First-principles data

compound & case & theory & W–O(H) bond length (avg.) [Å] & mean W–O(aqua) distance [Å] & average number of HBs donated to the outer solvating waters & mean number of hydrogen bonds donated to the solute by outer-shell water molecules \\
\hline
[W(OH)3(H2O)3]⁺ cation in water & octahedral, S = 1 & B3LYP-D4/C-PCM with 12 explicit outer waters & 1.975 & 2.185 & 9 & 5 \\